First-principles data

compound & symmetry & method & bulk modulus [GPa] \\
\hline
TaNb₃N₄ & Pmm2, orthorhombic & DFT (LDA) & 360 \\